With mBEEF, we obtain for the (100) surface of InAlS2 in C2 (20.0 Å film) (remark: doubtful: it includes the strain energy of another functional's geometry) a specific surface energy of -0.08 J m-2.
With r²SCAN, we obtain for a (11-20) slab of AlCdAsSe in R3m, rhombohedral (6.2 Å thick layer) a specific surface energy of 0.59 J m-2.
Calculations on a (11-20) slab of In5N2PAs2 in R3m, rhombohedral (7.9 Å thick layer) with LDA (remark: doubtful: it includes the strain energy of another functional's geometry) yield a specific surface energy of 0.51 J m-2.
Calculations on the (10-10) surface of Mn2Co3Ge in P-3m1 (3.5 Å film) with PET-OMat-S (machine-learned potential) yield a specific surface energy of 2.26 J m-2.
Calculations on a (010) slab of SnZnPSb in Cc, monoclinic (12.7 Å thick layer) with r²SCAN yield a specific surface energy of 0.62 J m-2.
Calculations on a (001) slab of InCu2Pd8 in C2/m, monoclinic (11.8 Å thick layer) with HSEsol (remark: doubtful: it includes the strain energy of another functional's geometry) yield a specific surface energy of 1.82 J m-2.
With EAM (force field), we obtain for a (010) slab of Cu3Ag7 in Amm2, orthorhombic (7.9 Å thick layer) a specific surface energy of 0.99 J m-2.
With r²SCAN, we obtain for a (11-20) slab of NiF3 in R-3, rhombohedral (9.6 Å thick layer) (remark: doubtful: the cells may be in different spin or electronic states, so their differences needn't come from the stated change) a specific surface energy of 0.85 J m-2.